Simulation summary

cubic NaCu3O4 (Pm-3n, cubic) was studied in r2SCAN, where its E_f equals -0.9 eV atom⁻¹.
Within r2SCAN+U, Li2CrReO6 (R3) is found to have a net magnetic moment μ of 0.0 Bohr magnetons per atom.